Formula, System, Theory, Remark, Result
HfO2/SiO2 on (001) Si0.5Ge0.5 coherently strained to silicon, added F atom (bonded to 1 Si at 1.61 Å; 1.0 Å into the amorphous SiO2 from the Si0.5Ge0.5/SiO2 interface at the channel's upper face) at a Si dangling bond (backed by two Si and one Ge) with added F (charge 0; 0.2 Å into the amorphous SiO2 from the Si0.5Ge0.5/SiO2 interface at the channel's upper face) in a stack, HSE06 ΔSCF, atoms' shifts narrowly missed their lab check; one small model of the interface; the alloy is an ordered stand-in, F 1s BE referenced to the Si0.5Ge0.5 VBM (calibrated to a single experimental peak) 685.44 eV
SiO2 on the polar faces of GaN, added F atom (bonded to 1 Si at 1.69 Å and 1 Ga at 2.06 Å with an angle of 120°; 1.0 Å into the amorphous SiO2 from the interface at the Ga face (0001) of GaN) at an O vacancy with added 2 F (charge 0; 0.9 Å into the amorphous SiO2 from the interface at the Ga face (0001) of GaN) in a stack, r2SCAN ΔSCF on HSE06 geometries, atoms' shifts narrowly missed their lab check; one small model of the interface, F 1s BE referenced to the GaN VBM (calibrated to a single experimental peak) 685.21 eV
(2×1)-reconstructed Ge(100) surface with each dimer atom capped by one H, "F atom (bonded to Ge of the surface; 0.7 Å above the adsorbate-free surface's top heavy atom) of reacted ClF3 (split into ClF (on H) and 2 × F (on Ge)), adsorption density 0.78 nm⁻²", r2SCAN ΔSCF on r2SCAN+rVV10 geometries, other products may be lower, "F 1s core-level binding energy (CLBE, from the surface's pre-adsorption vacuum level, aligned to one measured peak) 689.10 eV"
F-terminated m-HfO2(-111) (18.3 F nm⁻²), "surface F atom (bonded to Hf, and to In of the adsorbate; 0.1 Å above the adsorbate-free surface's top heavy atom) beside intact adsorbed InMe3, adsorption density 0.76 nm⁻²", r2SCAN ΔSCF on r2SCAN+rVV10 geometries, "its lab check passed, but had no case like this; the surface is metastable, as it has a lower form; partly dissociated, with a bond stretched by over 18%; at best metastable, as a reacted form is lower; a bond of the surface opens", "F 1s core-level binding energy (CLBE, from the surface's pre-adsorption vacuum level, aligned to one measured peak) 692.12 eV"
"Si(100)-(2×1), with one F on each dimer atom", "surface F atom (bonded to Ti of the adsorbate; 0.4 Å above the adsorbate-free surface's top heavy atom) beside reacted Ti(NMe2)4 (split into C6H18FN3Ti (with F from the slab, with no bond to the surface) and C2H6N (on Si)), coverage 0.85 per nm²", PBEsol ΔSCF on r2SCAN+rVV10 geometries, "its lab check passed, but had no case like this; other products may be lower", "F 1s core-level binding energy (CLBE, from the surface's pre-adsorption vacuum level, aligned to one measured peak) 689.92 eV"
"bare, unpassivated NiSi(010) (space group No. 62, Pnma setting, b shortest)", "F atom (in F4Ta; bonded to Ta; one of 3 alike) of reacted TaF5 (split into F4Ta (on Si) and F (on Si)), adsorption density 0.89 nm⁻²", RPBE ΔSCF on r2SCAN+rVV10 geometries, "its lab check passed, but had no case like this; the thin slab distorts; the surface is metastable, as it has a lower form; other products may be lower", "F 1s BE (vs. EF, one-point calibration to experiment) 685.09 eV"
bare W(110), "F atom (bonded to 2 W of the surface; one of 2 alike) of reacted CF3 (split into CF (on W) and 2 × F (on W)), coverage 0.88 per nm²", r2SCAN ΔSCF on r2SCAN+rVV10 geometries, "its lab check passed, but had no case like this; other products may be lower", "F 1s BE (vs. EF, one-point calibration to experiment) 684.46 eV"
bare Co(0001), "F atom (bonded to Hf, and to Co of the surface; one of 2 alike) of intact adsorbed HfF4, coverage 1.19 per nm²", r2SCAN ΔSCF on r2SCAN+rVV10 geometries, "its lab check passed, but had no case like this", "F 1s BE (vs. EF, one-point calibration to experiment) 684.09 eV"
"fluorinated w-ZnO(10-10), 11.9 F nm⁻²", "F atom (bonded to 3 Zn of the surface) of reacted F2 (split into 2 × F (on Zn)), adsorption density 0.75 nm⁻²", r2SCAN ΔSCF on r2SCAN+rVV10 geometries, "its lab check passed, but had no case like this; the surface is metastable, as it has a lower form; other products may be lower", "F 1s core-level binding energy (CLBE, from the surface's pre-adsorption vacuum level, aligned to one measured peak) 691.94 eV"
"SiO2(101) (α-cristobalite, 4.9 F nm⁻²)", "F atom (in CF2; bonded to C; one of 2 alike) of reacted CF2 (turned into CF3 (with F from the slab, on Si)), adsorption density 0.61 nm⁻²", r2SCAN ΔSCF on r2SCAN+rVV10 geometries, "its lab check passed, but had no case like this; other products may be lower", "F 1s core-level binding energy (CLBE, from the surface's pre-adsorption vacuum level, aligned to one measured peak) 693.67 eV"
"hydroxylated anatase TiO2(001), with 4.7 terminal OH per nm²", "F atom (bonded to 2 Ti of the surface) of reacted HF (split into F (on Ti) and H (on O)), coverage 0.78 per nm²", PBEsol ΔSCF on r2SCAN+rVV10 geometries, "its lab check passed, but had no case like this; the real surface's full reconstruction is left out; other products may be lower", "F 1s core-level binding energy (CLBE, from the surface's pre-adsorption vacuum level, aligned to one measured peak) 689.12 eV"
AlN(0001) slab with three F adatoms per four first-layer Al atoms, "surface F atom (bonded to Al, and to Si of the adsorbate; level with the adsorbate-free surface's top heavy atom) beside reacted SiH2Cl2 (split into ClH2Si (on Al and F) and Cl (on Al)), adsorption density 1.00 nm⁻²", r2SCAN ΔSCF on r2SCAN+rVV10 geometries, "its lab check passed, but had no case like this; the slab has an unscreened polarization field; the slab's own field lowers the top's lines by roughly 0.55 eV against the substrate's; other products may be lower", "F 1s core-level binding energy (CLBE, from the surface's pre-adsorption vacuum level, aligned to one measured peak) 694.80 eV"
OH-terminated m-ZrO2(-111) (4.5 bridging OH nm⁻²), "F atom (bonded to C; one of 2 alike) of intact adsorbed CHF3, adsorption density 0.75 nm⁻²", r2SCAN ΔSCF on r2SCAN+rVV10 geometries, "its lab check passed, but had no case like this", "F 1s core-level binding energy (CLBE, from the surface's pre-adsorption vacuum level, aligned to one measured peak) 693.69 eV"
bare C54-TiSi2(001), "F atom (in F4Ta; bonded to Ta, and to Ti of the surface; one of 2 alike) of reacted TaF5 (split into F4Ta (on Si and Ti) and F (on Ti)), coverage 0.64 per nm²", RPBE ΔSCF on r2SCAN+rVV10 geometries, "its lab check passed, but had no case like this; the thin slab distorts; the surface is metastable, as it has a lower form; other products may be lower", "F 1s BE (vs. EF, one-point calibration to experiment) 685.14 eV"
pristine (0001) facet of β-phase Si3N4, "F atom (in CF2; bonded to C; one of 2 alike) of reacted CF4 (split into CF2 (on N) and 2 × F (on Si)), adsorption density 0.67 nm⁻²", PBEsol ΔSCF on r2SCAN+rVV10 geometries, "its lab check passed, but had no case like this; the surface is metastable, as it has a lower form; other products may be lower", "F 1s core-level binding energy (CLBE, from the surface's pre-adsorption vacuum level, aligned to one measured peak) 693.57 eV"
amorphous SiO2 on amorphous InGaZnO4, added F atom (bonded to 1 Si at 1.57 Å; 5.7 Å into the amorphous SiO2 from the interface) at an O vacancy with added F (charge +1; 5.7 Å into the amorphous SiO2 from the interface) in a stack, HSE06 ΔSCF, atoms' shifts narrowly missed their lab check; one small model of the interface, F 1s BE vs. amorphous InGaZnO4 VBM (calibrated to one measured line) 683.83 eV
"4H-SiC(0001), with one H on each top Si atom", "F atom (bonded to Si of the surface; accepting an H bond from F) of reacted F2 (split into F (on Si) and HF (with H from the slab, with no bond to the surface)), coverage 1.02 per nm²", PBEsol ΔSCF on r2SCAN+rVV10 geometries, other products may be lower, "F 1s core-level binding energy (CLBE, from the surface's pre-adsorption vacuum level, aligned to one measured peak) 691.33 eV"
SiO2 on unstrained Si0.25Ge0.75(001), added F atom (bonded to 1 Ge at 1.75 Å; 1.0 Å into the amorphous SiO2 from the interface) at a Ge dangling bond (backed by two Ge and one Si) with added F (charge 0; 0.2 Å into the amorphous SiO2 from the interface) in a stack, HSE06 ΔSCF, atoms' shifts narrowly missed their lab check; one small model of the interface; the alloy is an ordered stand-in, F 1s BE referenced to the Si0.25Ge0.75 VBM (calibrated to a single experimental peak) 683.96 eV
clean (110) surface of GaAs, "F atom (bonded to Ga of the surface) of the adsorbed product of the step WF6 → WF5* + F*, adsorption density 0.74 nm⁻²", r2SCAN ΔSCF on r2SCAN+rVV10 geometries, "its lab check passed, but had no case like this; the product may have lower forms; less sure, as electrons probably drifted into a level that the hole pulls down", "F 1s core-level binding energy (CLBE, from the surface's pre-adsorption vacuum level, aligned to one measured peak) 688.13 eV"
bare Cu(100), "F atom (bonded to 2 Cu of the surface; one of 2 alike) of reacted XeF2 (split into Xe (on Cu) and 2 × F (on Cu)), coverage 0.99 per nm²", RPBE ΔSCF on r2SCAN+rVV10 geometries, "its lab check passed, but had no case like this; other products may be lower", "F 1s BE (vs. EF, one-point calibration to experiment) 682.86 eV"
m-phase ZrO2(010) film between TiN(001) contacts with 5.5 added oxygen atoms per square nanometer, added F atom (bonded to 1 Ti at 2.05 Å and 1 Zr at 2.21 Å with an angle of 154°; 2.1 Å into the monoclinic ZrO2(010) from the electrode's outer plane) at interstitial F (2.1 Å into the monoclinic ZrO2(010) from the electrode's outer plane) in a stack, PBEsol ΔSCF on r2SCAN geometries, atoms' shifts narrowly missed their lab check; one small model of the interface; includes a wider rearrangement of the stack; the oxide's binding energies are probably too high, Fermi-level-referenced F 1s binding energy (calibrated with one measured line) 684.18 eV
(111) surface of iridium with 25% of its fcc hollows occupied by oxygen in a 2×2 superstructure, "F atom (bonded to Ti; one of 2 alike) of intact adsorbed TiF4, adsorption density 0.98 nm⁻²", r2SCAN ΔSCF on r2SCAN+rVV10 geometries, "its lab check passed, but had no case like this; partly dissociated, with a bond stretched by over 18%; a bond of the surface opens", "F 1s BE (vs. EF, one-point calibration to experiment) 683.03 eV"
bare α-Al2O3(0001), "F atom (bonded to Ta, and to Al of the surface; one of 3 alike) of intact adsorbed TaF5, coverage 0.73 per nm²", HSE06 ΔSCF on r2SCAN+rVV10 geometries, "its lab check passed, but had no case like this", "F 1s core-level binding energy (CLBE, from the surface's pre-adsorption vacuum level, aligned to one measured peak) 691.32 eV"
"La2O3(0001) (hexagonal phase, clean surface)", "F atom (bonded to Mo, and to La of the surface) of intact adsorbed MoF6, adsorption density 0.83 nm⁻²", HSE06 ΔSCF on r2SCAN+rVV10 geometries, "its lab check passed, but had no case like this; partly dissociated, with a bond stretched by over 18%; at best metastable, as a reacted form is lower; a bond of the surface opens; a little less sure, as it converged slowly", "F 1s core-level binding energy (CLBE, from the surface's pre-adsorption vacuum level, aligned to one measured peak) 689.28 eV"